Simulation summary

We ran r2SCAN+rVV10 on the reaction Si-C + HBr → Si-Br + H-C of one molecule with one Si-C bond in hydrogenated amorphous silicon carbonitride (a-SiCN:H, 39 at.% H, Si36N22C28H54 cell) (at one 1.89 Å bond picked for a low transition state, with the attacked Si bonded to 1 H, 2 N and 1 C, and the leaving C to 1 H and 3 Si at angles of 99°, 112° and 124° to the bond) (remark: the glass is a bond-switching model; the highest of 2 saddles) and found that its ΔE_ZPE at the TS (vs. free gas + empty glass) is -0.05 eV.
We ran r2SCAN+rVV10 on the reaction Si-O + HCl → Si-Cl + H-O of one molecule with one Si-O bond in organosilicate glass (SiCOH) with two methyl groups to three Si (modelled as Si27C18O45H54) (at one 1.64 Å bond picked for a low product, with the attacked Si bonded to 3 O and 1 C, and the leaving O to 2 Si at an angle of 140° to the bond) (remark: the glass is a bond-switching model; rough, as the saddle's unstable mode wasn't resolved) and found that its ΔE_ZPE at the TS (vs. free gas + empty glass) is 0.11 eV.